At the GGA-PBEsol level, tetragonal Mg₄MnO₅ (I4/mmm) (under biaxial strain of -1% in the (001) plane) shows a strain normal to the (001) plane of 0.775 %.

At the r²SCAN level, tetragonal CoNi₄Si₁₀ (I4/m) (under biaxial strain of +1% in the (001) plane) shows a strain normal to the (001) plane of -1.164 %.

At the GGA-PBEsol level, tetragonal Hf₂Zr₃O₁₀ (I4/mmm) (under biaxial strain of +2% in the (001) plane) shows a strain normal to the (001) plane of -0.714 %.

According to PBE+D3(BJ), tetragonal MgHgI₄ (P4̄m2) (under biaxial strain of -0.75% in the (001) plane) has a strain normal to the (001) plane of 0.994 %.

At the GGA-PBEsol level, tetragonal BaSrIrO₄ (I4mm) (under biaxial strain of -2.4% in the (001) plane) shows a strain normal to the (001) plane of 1.401 %.

At the GGA-PBE level, tetragonal zirconia (ZrO₂) (P4₂/nmc) (under biaxial strain of +1.2% in the (001) plane) shows a strain normal to the (001) plane of -0.461 %.

At the GGA-PBEsol level, tetragonal HfCoNiSi₂ (I4̄m2) (under biaxial strain of -2.4% in the (001) plane) shows a strain normal to the (001) plane of 2.386 %.

At the GGA-PBEsol level, matlockite-type SrFCl (under biaxial strain of +2.4% in the (001) plane) shows a strain normal to the (001) plane of -2.537 %.

According to GGA-PBE, tetragonal cupric oxide (CuO) (P4₂/mmc) (under biaxial strain of -2.25% in the (001) plane) has a strain normal to the (001) plane of 1.765 %.

According to GGA-PBE, layered perovskite LiLaTiO₄ (under biaxial strain of -0.75% in the (001) plane) has a strain normal to the (001) plane of 1.235 %.

At the GGA-PBEsol level, tetragonal Co₃Pt₂Ni₃ (P4̄m2) (under biaxial strain of -2% in the (001) plane) shows a strain normal to the (001) plane of 2.358 %.

At the GGA-PBEsol level, SnPtS2Te2 (P2/m) (-0.75% biaxial strain in the (001) plane) shows a strain normal to the (001) plane of 0.544 %.

According to GGA-PBEsol, tetragonal cadmium fluoride (CdF₂) (P4₂/mnm) (under biaxial strain of +2.4% in the (001) plane) has a strain normal to the (001) plane of -2.277 %.

According to GGA-PBEsol, tetragonal CoZnTe₂ (P4̄m2) (under biaxial strain of +3% in the (001) plane) has a strain normal to the (001) plane of -3.942 %.

At the r²SCAN level, tetragonal Zr₂Al (I4/mcm) (under biaxial strain of +0.5% in the (001) plane) shows a strain normal to the (001) plane of -0.513 %.

According to GGA-PBEsol, Sr3GaNbO7 (I4mm) (+2% biaxial strain in the (001) plane) has a strain normal to the (001) plane of -2.029 %.

At the GGA-PBE level, tetragonal BaPbSn₂O₆ (I4̄2m) (under biaxial strain of -1.5% in the (001) plane) shows a strain normal to the (001) plane of 1.287 %.

At the GGA-PBE level, rutile magnesium fluoride (under biaxial strain of +1% in the (001) plane) shows a strain normal to the (001) plane of -0.588 %.

According to GGA-PBEsol, tetragonal Ba₂RuSnO₆ (P4/mmm) (under biaxial strain of +1% in the (001) plane) has a strain normal to the (001) plane of -0.621 %.

According to GGA-PBE, Ta2Se8I (I422) (-0.8% biaxial strain in the (001) plane) has a strain normal to the (001) plane of 0.084 %.

At the PBE+D3(BJ) level, tetragonal tungsten triselenide (WSe₃) (P4/ncc) (under biaxial strain of -1% in the (001) plane) shows a strain normal to the (001) plane of 1.516 %.

According to GGA-PBEsol, NbP (I41md) (+1% biaxial strain in the (001) plane) has a strain normal to the (001) plane of -0.825 %.

At the GGA-PBEsol level, tetragonal hafnium titanate (HfTiO₄) (I4₁md) (under biaxial strain of +2.25% in the (001) plane) shows a strain normal to the (001) plane of -1.274 %.

At the GGA-PBE level, tetragonal Zr₃GeO₈ (I4̄2m) (under biaxial strain of +1.6% in the (001) plane) shows a strain normal to the (001) plane of -1.050 %.